| Compound | Space group | Case | Method | Remark | Result | observed |
|---|---|---|---|---|---|---|
| Ag2MnSnS4 | I-4 | - | PBEsol+DMFT | - | highest long-lived on-site d-electron moment in the paramagnetic (PM) phase 4.753 μ_B; largest equal-time local magnetic moment of any d shell 4.780 μ_B | - |
| Mg7InSn2 | I4/mmm | (100) surface, 7.2 Å film | r2SCAN+D3(BJ) | - | electron work function 3.95 eV | - |
| Y2SiSe | I41/amd | - | r2SCAN meta-GGA | - | mean atomic volume 24.7 Å^3/atom | - |
| Hf4GeSi | P4/mcc | (101) surface, 6.1 Å film | HSE06 hybrid DFT | - | electron work function 3.37 eV | - |
| CrAl8(001) | I4/mmm | 3.9 Å film | HSE06 hybrid DFT | - | largest local magnetic moment (spin contribution) 3.981 μ_B | - |
| Sc6Sn2O | - | slab cut parallel to the (0001) plane, about 10 Å thick (on the ordered crystal's own axes), with Al for the outermost Sc | HSE12s | - | average DOS within approximately ±0.2 eV of the Fermi level 0.652 states/eV per atom | - |
| cadmium(II) iodide | P-3m1 | free-standing 2D crystal, 3 layers | HSE06+D3 | - | cleavage energy E_cl 0.14 J m-2 | - |
| RbLiCdTe2 | I-4m2 | - | HSE06 hybrid DFT | doubtful | harmonic average of the effective mass of holes over crystal directions 0.548 m₀ | - |
| Sc3GeS2(001) | Immm | 5.6 Å film | DFT (PBEsol) | - | average DOS within approximately ±0.2 eV of the Fermi level 0.567 states/eV per atom | - |
| SrPd4Ag | F-43m | Sr-site Ba, 1 in 4 | DFT (PBEsol) | - | substitutional energy 0.51 eV | - |
| alpha-gallia | - | - | evGW0@r2SCAN | - | calculated widest band gap in the vicinity of the Fermi level 5.080 eV; calculated occupied-unoccupied gap 5.080 eV | band gap 5.1 eV (α, corundum) |
| Ti2FeCoSb2(110) | I-42d | 4.1 Å film | WC | doubtful: it includes the strain energy of another functional's geometry | γ_surf 1.77 J m-2 | - |
| In7P2As2Sb3 | P1 | neutral In vacancy (site 6 of 7), 28-atom cell | HSE06 hybrid DFT | - | calculated occupied-unoccupied gap 0.000 eV | - |
| Ba2Pb2Ta3NbO12 | I4mm | - | BEEF-vdW | - | average DOS within approximately ±0.4 eV of the Fermi level 0.339 states/eV per atom | - |
| MnCu3N | Pm-3m | - | HSE12s | - | calculated band gap 0.00 eV | - |
| Zn3S2Se | Cmc21 | (110) surface, 7.6 Å film | PBEsol+D3(BJ) | - | ionization potential 6.09 eV | - |